With HSE06, we obtain for Ag2ScInS4 (P3m1) a calculated electronic band gap of 2.23 eV.
Experiment gives LiSrAlF6 (P-31c) an optical gap of 10.4 eV (optical absorption edge). With an optimally tuned hybrid with spin-orbit coupling, we obtain for LiSrAlF6 (F-43m) a calculated electronic band gap of 13.82 eV.
Calculations on Tl2CdSnS4 (I-42m) with HSE06 yield a calculated electronic band gap of 1.54 eV.
With HSE06 with spin-orbit coupling, we obtain for PbLuAgF6 (P-6) a calculated electronic band gap of 5.31 eV.